## Si-site N complexed with H in the vicinity of the Si(001)–Si4O5N2 interface, at a depth of 3.9 Å in the Si from interface 1
HSE06 results
remark: one site in one model; not checked against measurements
H binding energy at fixed charge state q = 0 (free-atom reference, positive = bound): 3.19 eV
binding energy relative to an isolated H atom with the Fermi level at the Si valence band maximum (positive = bound): 3.00 eV
binding energy Eb with respect to a free H atom (EF at Si mid-gap, Eb > 0 if bound): 3.19 eV
energy required to remove H as a free atom with EF at the bottom of the Si conduction band: 2.98 eV

## H interstitial in amorphous In-Mg-O (In:Mg = 5:1)
r2SCAN results
remark: a learned potential made the glass; not checked against measurements; the RPA puts such levels lower in energy; some of its traps are shallow in r2SCAN, and may ionise in a larger cell
standard deviation across samples of the thermodynamic (+1/-1) transition level, each charge state at its most stable site: 0.11 eV

## α-quartz SiO2(0001) with 9.7 geminal silanols per nm², surface O atom (bonded to H and Si, and to Ti of the adsorbate; donating an H bond to O; 0.1 Å above the adsorbate-free surface's top heavy atom; one of 2 alike) beside intact adsorbed TiF4, coverage 0.70 per nm²
HSE06 ΔSCF on r2SCAN+rVV10 geometries results
remark: its lab check passed, but had no case like this
O 1s core ionization energy (relative to the vacuum level of the surface with no adsorbate, calibrated using one experimental peak): 538.83 eV
ΔEB(O 1s) relative to the substrate line: 0.85 eV

## bond-breaking step CH3CH2OH* → CH3CH2O* + hydrogen adatom on ruthenium (0001) with a preadsorbed CH2CHCH2 density of 2.9 nm⁻², in-plane cell area 1.02 nm²
rev-vdW-DF2 results
oxygen-hydrogen distance in the activated complex (bond being broken): 1.42 angstrom
magnitude of the imaginary vibrational wavenumber at the saddle point, slab kept rigid: 899 cm^-1
q_ads(TS), net Bader charge: -0.40 e
change in forward activation energy on including zero-point energy: -0.22 eV

## β-Si3N4 in P63/m, substitutional scandium impurity at the silicon site, charge 0, spin 1/2, about Cs symmetry, nucleus: Si with 4 N at 1.71 to 1.74 Å, 1.74 Å from the atom with the most spin, the lower in isotropic coupling's size of 2 such
HSE06 results
Voronoi spin population of the atom: 0.004 electrons
local s-channel spin population (PAW-sphere projection): -0.003 electrons
net p-electron spin within the atom's projector augmented-wave sphere: -0.006 electrons
d-orbital spin population in the atom's PAW sphere: 0.007 electrons

## the aqueous cleavage of the Al-Sb bond of AlCl2(H2O)-SbH2 (a cluster model of AlSb) by HBr, 3 further explicit waters, etchant at 1 mol/L, its parts already together, direct path with no adduct
ωB97M-V/SMD//B3LYP-D4 results
remark: this method missed its lab check; includes the metal's uptake of water; the metal may hold too few waters
Gibbs free energy of the reactant complex relative to the separated reactants at 25 °C: 13.4 kJ/mol
ΔG(TS1) vs. separated reactants (H transfer, 25 °C): 47.2 kJ/mol
G_INT − ΣG(isolated reactants) at 25 °C for the intact-bond intermediate with nothing new on the metal apart from water: -65.6 kJ/mol
free-energy barrier height of TS2 vs. free reactants (Al–Br made, Al–Sb broken), 25 °C: -9.0 kJ/mol
ΔG(separated reactants → product complex) at 25 °C: -68.6 kJ/mol

## a single Os adatom on bare GaN(10-10)
r2SCAN+rVV10 results
remark: the adatom is only metastable, as it can enter the surface; the adatom is metastable, as it's lower once it enters or rearranges the surface; functionals disagree on its spin
nearest-neighbour distance to N at the preferred adsorption site: 1.91 angstrom
Δz from the clean surface's topmost atom, at the most stable binding site: 1.57 angstrom
q_Bader at the most stable adsorption site: 0.12 e
abs(μ_spin) on the adatom (Hirshfeld, lowest site): 1.96 μ_B

## m-ZrO2, complex of a substitutional nitrogen impurity at the oxygen site and a substitutional niobium impurity at the zirconium site, charge -1, spin 1/2, on the O site with 4 Zr at a mean 2.21 Å, about C1 symmetry, nucleus: Zr with 7 O at 2.05 to 2.28 Å, 3.43 Å from the atom with the most spin
PBEsol on HSE06 geometries results
remark: hardly checked against measurements for such a metal; the isotropic part is numerically unsure by about 3 MHz; the isotropic part lacks core polarization
⁹¹Zr isotropic hyperfine coupling constant: -11.5 MHz

## HfSiO4 in I41/amd, N on O's site next to Y on Hf's site, charge 0, Cs symmetry, local vibrational mode: the only one, mainly a stretch of Si-N, in a phonon gap
r2SCAN results
proportion of the vibrational mode's kinetic energy localised on the nitrogen of the defect: 0.74
fraction of the mode's kinetic energy on a Si atom 1.75 Å from the defect's N atom: 0.20
vibration angle of the defect's N atom with respect to the c-axis: 60 degrees

## AbA–BcB–CaC–BcB–CaC-stacked 5-layer MoSe2 slab, stacking listed bottom to top, anions in uppercase
rev-vdW-DF2 with spin-orbit coupling results
remark: not checked against measurements
conduction band minimum at 0.56 of the way along Γ–K relative to the top vacuum level: -4.354 eV
proportion of the conduction-band-edge state localised in layer 1 from the bottom: 18 %
proportion of the conduction-band-edge state localised in layer 2 from the bottom: 30 %
proportion of the conduction-band-edge state localised in layer 3 from the bottom: 25 %
proportion of the conduction-band-edge state localised in layer 4 from the bottom: 22 %
proportion of the conduction-band-edge state localised in layer 5 from the bottom: 6 %

## reaction Ru(Me-amd)(CO)2* → Ru(Me-amd)(CO)* + CO* on Al/Ru-terminated RuAl(110), Me-amd: N,N'-dimethylacetamidinate
optB88-vdW//rev-vdW-DF2 results
remark: the same calculation in rev-vdW-DF2 missed its lab check; an earlier saddle may be higher
Ea from the adsorbed reactant: 0.35 eV

## rhombohedral perovskite AlLaO3, substitutional antimony impurity at the aluminum site, ground-state configuration in each charge state
HSE06 results
remark: rough, as the host's stress is far from linear; it may have changed its form; not checked against measurements
formation energy relative to the unstrained crystal at -1% strain under [100] uniaxial stress, defect charge 0: 131 meV
formation energy relative to the unstrained crystal at +1% strain under [100] uniaxial stress, defect charge 0: -177 meV

## NiSi2 in Fm-3m, interstitial fluorine atom, energetically preferred site, F with 8 Si and 6 Ni neighbors, HF as the F source, H2 released
RPBE on rescaled r2SCAN geometries results
remark: not checked against measurements
E_sol (no ZPE): 2.65 eV
E_sol incl. r2SCAN ZPE: 2.58 eV

## In vacancy near the interface of Al2O3 on In-terminated InP(001), site 1.2 Å inside InP from interface 1, where the upper (001) face of InP, terminated by cations, meets Al2O3, with 2 O and 2 P nearest neighbours
HSE06 results
remark: one site in one model; a metastable level; the defect moves or rebonds away from this site; includes a wider rearrangement of the stack; not converged with the cell's size; a charge may be bound only by the small cell; this method missed its lab check; includes rebonding
defect level above the InP VBM for a change of charge from +2 to +1 with atoms frozen in the initial-state geometry: 1.15 eV
reorganization energy in the final charge state, q = +2 → +1: 0.94 eV
ΔQ between the relaxed geometries of charge states +2 and +1: 24.4 amu^½ Å

## H12Si108 model of a-Si:H with 10% H, one Xe atom
transition-state theory on rev-vdW-DF2 on r2SCAN+rVV10 geometries results
remark: not checked against measurements; a learned potential made the glass; uncertain by an order of magnitude or more; a real film may be far more permeable; in some cells what the saddle joins is unconfirmed, or the barrier is only a lower bound for its path, or another electronic state may be lower, or a lower path may be missing, or one of the path's saddles is unconfirmed, so the barrier may be too low
common logarithm of the infinite-dilution permeability in mol m⁻¹ s⁻¹ Pa⁻¹ at T = 25 °C (median of 5 supercells): -111.7
common logarithm of the infinite-dilution permeability in mol m⁻¹ s⁻¹ Pa⁻¹ at T = 200 °C (median of 5 supercells): -75.8
common logarithm of the infinite-dilution permeability in mol m⁻¹ s⁻¹ Pa⁻¹ at T = 400 °C (median of 5 supercells): -57.7

## silicon dangling bond backed by one germanium, one oxygen and one silicon atom near the interface of HfO2/SiO2 on Si0.5Ge0.5(001) strained to the silicon lattice, 0.7 Å into the Si0.5Ge0.5 from interface 1, the upper (001) face of Si0.5Ge0.5 against SiO2, total charge 0, reaction: Si• + HCl → Si-Cl + H
r2SCAN+rVV10 results
remark: one path at one site in one model; not checked against measurements
reaction energy referenced to isolated reactants, with the products fully separated: 0.39 eV

## CH3CH2I* → CH3CHI* + H* on Ir(111) with 2.5 Me-amd per nm², 1.61 nm² cell, Me-amd: N,N'-dimethylacetamidinate
RPBE//rev-vdW-DF2 results
remark: the clean surface's cell may differ in width
change in transition-state energy from the clean surface, with both energies relative to the gas: 1.38 eV

## Ta(CH3O)5 + H → Ta(CH3O)4(HCHO) + H2 abstraction transition state in the gas phase, on the doublet potential energy surface
ωB97X-D3(BJ) results
modulus of the imaginary frequency ω‡: 1317 cm^-1
Hirshfeld group charge Q of the atoms originating from the first reactant: 0.05 e
spin density summed over the first reactant's atoms: 0.55

## baddeleyite-type HfO2, complex of the oxygen vacancy and an interstitial hydrogen atom, 4-coordinate O site, mean O–Hf bond length 2.20 Å, spin-only moments 1 μB (charge 0) and 0 μB (charge -1), charge 0 in a higher-lying local minimum
HISS results
remark: one charge is never the lowest (negative U); one vibration describes it poorly; such values missed their lab check
dimensionless Huang–Rhys coupling constant S for the defect relaxing in charge state 0 from its charge -1 geometry: 34
ħω_eff, charge state q = 0, along the 0/-1 configuration coordinate: 48 meV
dimensionless Huang–Rhys coupling constant S for the defect relaxing in charge state -1 from its charge 0 geometry: 27
ħω_eff, charge state q = -1, along the 0/-1 configuration coordinate: 44 meV

## cyclo[CH2CH2CH2CH2CH2CH2CHCH](ads) on Rh(100)
r2SCAN+rVV10//rev-vdW-DF2 results
remark: the same calculation in rev-vdW-DF2 missed its lab check on binding energies
free energy of adsorption with harmonic vibrational contributions at 200 °C and 10 Pa: -0.96 eV
free energy of adsorption with harmonic vibrational contributions at 300 °C and 10 Pa: -0.68 eV
free energy of adsorption with harmonic vibrational contributions at 400 °C and 10 Pa: -0.40 eV

## uncovered (111) face of CoSi2 with a terminal silicon–cobalt–silicon trilayer, surface Si atom (bonded to 3 Co and Si, and to Cl and Mo of the adsorbate; 0.1 Å above the adsorbate-free surface's top heavy atom) beside reacted MoOCl4 (split into Cl2MoO (on Co and Si), Cl (on Si) and Cl (on Co and Si)), adsorbed at an areal density of 0.91/nm²
r2SCAN ΔSCF on r2SCAN+rVV10 geometries results
remark: its lab check passed, but had no case like this; other products may be lower
Si 2p3/2 binding energy (referenced to the Fermi level, calibrated to one measured line): 99.76 eV
ΔEB(Si 2p3/2) relative to the substrate line: 0.37 eV
initial-state component of the Si 2p3/2 binding energy shift with respect to the substrate line: 0.34 eV
relaxation contribution to the Si 2p3/2 chemical shift with respect to the substrate peak: 0.03 eV

## (01-12) surface of GaF3 with one extra GaF3 unit, reaction Ga* + 3 F* + C2H6(g) → GaF2(C2H5)(g) + HF(g) at the added Ga atom (originally bonded to 6 F), surface area of 2.01 nm² per cell
RPBE//r2SCAN+rVV10 results
remark: r2SCAN+rVV10 missed its lab check on which materials etch
overall reaction energy per removed atom: 1.50 eV

## F-covered AlN(0001) (3 F per 4 topmost Al), surface Al atom (bonded to 3 N, and to N of the adsorbate; 1.6 Å below the adsorbate-free surface's top heavy atom) beside intact adsorbed SiMe3(NMe2), adsorbed at an areal density of 1.00/nm²
r2SCAN ΔSCF on r2SCAN+rVV10 geometries results
remark: its lab check passed, but had no case like this; the slab has an unscreened polarization field; a bond of the surface opens
relaxation contribution to the Al 2p3/2 chemical shift with respect to the substrate peak: 0.04 eV

## N_O near the a-Al2O3/a-InGaZnO4 interface, distance to interface 2 = 2.7 Å, in a-InGaZnO4, nearest neighbors 1 × Ga, 2 × In, 1 × Zn
HSE06 results
remark: one site in one model; a nearby site is lower; a lower state of another sort isn't counted; includes a wider rearrangement of the stack; an unsure charge correction; this method missed its lab check
effective Hubbard correlation energy U of the defect at charge +2: 0.61 eV

## gaseous NI2, name: nitrogen diiodide
binary-encounter-Bethe (BEB) theory on G0W0 levels//ωB97X-D3(BJ) results
remark: this method missed its lab check
maximum total electron ionization cross section σ_max: 12.6 Å²

## SiC in P63mc, wurtzite, (0001)[2-1-10] shear, all other stress components relaxed
r2SCAN results
strain normal to the shear plane at 21% shear strain: 0.4 %
strain normal to the shear plane at 24.5% shear strain: 0.5 %
strain normal to the shear plane at 28% shear strain: 0.5 %
strain normal to the shear plane at 31.5% shear strain: 0.5 %
strain normal to the shear plane at 35% shear strain: 0.5 %
strain normal to the shear plane at 38.5% shear strain: 0.3 %

## the gas-phase dissociative ionization e⁻ + BCl2(NC4H8) → BCl2 + NC4H8⁺ (rearranged) + 2 e⁻, ligand: pyrrolidino
B2GP-PLYP-D3(BJ)//ωB97X-D3(BJ) results
remark: not checked against measurements
thermodynamic threshold energy at 0 K: 10.58 eV

## TaTiN2 in I41/amd, substitutional platinum impurity at the tantalum site, chemically ordered alloy
optB86b-vdW on r2SCAN geometries results
remark: not checked against measurements
Pt impurity formation energy, referenced to bulk Pt and bulk Ta: 4.79 eV

## Ruddlesden-Popper Sr4Ti3O10 with 4 Ba for Sr in 2 formula units, lowest arrangement found, stress-free, space group Fmm2
PBEsol results
remark: not checked against measurements
min. optical phonon freq. at Γ (34 atoms/cell, no NAC): 61 cm^-1
frequency of the hardest optical Γ mode in the 34-atom cell with no LO-TO correction: 763 cm^-1

## β-Ga2O3 in C2/m, complex of a substitutional indium impurity at the gallium site and a substitutional lithium impurity at the gallium site, charge -1, spin 1/2, on the Ga site with 4 O at a mean 1.84 Å and the Ga site with 6 O at a mean 2.00 Å, about C1 symmetry, nucleus: In with 6 O at 2.06 to 2.21 Å, part of the defect, 2.17 Å from the atom with the most spin
r2SCAN on HSE06 geometries results
remark: the isotropic part lacks core polarization
¹¹⁵In isotropic hyperfine constant: -105 MHz
anisotropic ¹¹⁵In hyperfine interaction constant b (A∥ = a + 2b): -2.99 MHz

## atomic N adsorbed on GaAs(100)-(2×2), ending in As-S pairs, areal density of adsorbates: 0.78 nm⁻²
r2SCAN+rVV10 results
remark: not checked against measurements
ΔE_ads (negative means binding): -3.85 eV
E(adsorbate/surface) − E(surface) − ½E(N2): 0.94 eV

## Ni2Si in Pnma, Ru dissolved, element-rich limits at μi = μi(pure element) or where a vacancy formation energy reaches zero, other compounds neglected
PBEsol on r2SCAN geometries results
remark: the same calculation in r2SCAN missed its lab check
activation energy for Ni-vacancy-mediated diffusion at equilibrium under Ni-rich conditions, referenced to the most stable site: 2.64 eV
Q (V_Ni mechanism, equilibrium, Si-rich, from the most stable site): 1.70 eV